First-principles data

## O vacancy near the interface of a-HfO2 on ML MoS2, within amorphous HfO2 at 3.1 Å from interface 1, bonded neighbors of site: 3 Hf, E_F − E_V(monolayer MoS2) = 0, vs. molecular O2
HSE06+D3(BJ) results
remark: one site in one model; not checked against measurements
formation energy for a defect charge of +1: 3.33 eV

## CH2N on Ru(10-11)
optB88-vdW//rev-vdW-DF2 results
remark: the same calculation in rev-vdW-DF2 missed its lab check
E_form (ref. CH4(g), NH3(g), H2(g)): 0.38 eV

## atomic N on F-precovered Mo(110) (10.7 F/nm²), cell cross-section 1.12 nm^2
optB88-vdW//rev-vdW-DF2 results
remark: the same calculation in rev-vdW-DF2 missed its lab check on clean surfaces; the layer rearranges into a higher form than its reference, and a lower one may exist; the layer has a lower arrangement that the search missed
formation energy w.r.t. NH3(g) + H2(g): -0.67 eV
shift in adsorption energy vs. the clean surface (positive if weaker): 0.34 eV

## an interstitial O2 molecule in amorphous In-Ga-Zn oxide (In:Ga:Zn = 3:2:1), at a site beside a void where it rests at charge 0 as a triplet O2 molecule, with O bonded to In at 2.50 Å, and O bonded to no metal, Fermi level at the conduction band minimum, against O2 gas
HSE06 (relaxed in HSE06) results
remark: a learned potential made the glass; not checked against measurements, and a related check on crystals missed; without dispersion; one site in one model
energy of formation for charge state -1: 0.58 eV
energy of formation for charge state -2: 0.10 eV

## single F-for-O substitution in amorphous-phase InGaZnO4, in place of O that had bonds to Zn (1.97 Å), Ga (2.01 Å) and In (2.11 and 2.54 Å), n-type limit (E_F at CBM), ½F2 and ½O2 reservoirs
r2SCAN results
remark: a learned potential made the glass; not checked against measurements; one site in one model
energy of formation for charge state +1: -1.31 eV

## H adatom on Ir(111) already carrying 2.9 CH2CHCH2 species/nm², cell cross-section 1.03 nm^2
rev-vdW-DF2 results
remark: this method missed its lab check on clean surfaces
formation energy relative to H2(g): -0.52 eV
shift in adsorption energy vs. the clean surface (positive if weaker): -0.02 eV

## SiIOH adspecies on the Si termination of tetragonal MoSi2(112)
optB88-vdW//rev-vdW-DF2 results
remark: the same calculation in rev-vdW-DF2 missed its lab check
formation energy w.r.t. H2O(g) + SiH4(g) + HI(g) + H2(g): -2.34 eV

## TiI2 adsorbate on the N/Ti-terminated TiN(100) facet
optB88-vdW//rev-vdW-DF2 results
remark: the same calculation in rev-vdW-DF2 missed its lab check
E_f [reference phases: Ti(s), HI(g), H2(g)]: -3.91 eV

## Mo(OH) adsorbed on the Mo/N-terminated (001) surface of β-Mo2N
RPBE//rev-vdW-DF2 results
remark: the same calculation in rev-vdW-DF2 missed its lab check
E_f [reference phases: Mo(s), H2O(g), H2(g)]: 0.61 eV

## atomic C on O-precovered Rh(111) (13.9 O/nm²), cell cross-section 1.01 nm^2
rev-vdW-DF2 results
remark: this method missed its lab check on clean surfaces; an adsorbed atom has sunk below the surface
formation energy w.r.t. CH4(g) + H2(g): 2.02 eV
shift in adsorption energy vs. the clean surface (positive if weaker): 0.63 eV

## C2 adsorbed on Si-terminated TaSi2(10-12)
r2SCAN+rVV10//rev-vdW-DF2 results
remark: the same calculation in rev-vdW-DF2 missed its lab check
formation energy w.r.t. CH4(g) + H2(g): 3.75 eV

## BOC(CH3)(CHC(CH3)(O)) on Co(0001)
r2SCAN+rVV10//rev-vdW-DF2 results
remark: the same calculation in rev-vdW-DF2 missed its lab check; some starts fell apart, so it may be short-lived
formation energy w.r.t. BH3(g) + H2O(g) + CH4(g) + H2(g): 3.50 eV